P-type conduction in monoclinic Ag2 Si1 Te3 (space group Cc) was studied in r²SCAN + SOC (remark: The undoped crystal's own electrons and holes change the coefficient by 10 μV/K or more up to 10¹⁸ per cm³ at 600 K and up to 10¹⁹ at 900 K, and the second set's often at heavier doping and lower temperature too. Those values hang on the gap, and on giving electrons and holes the same relaxation time. r2SCAN usually makes a gap too narrow. HSE06 gives these bands a gap of 0.94 eV), where its (PF/τ)_max (300 K, abs(S) ≥ 100 μV/K) equals 7.5 ×10¹⁰ W/(m K² s).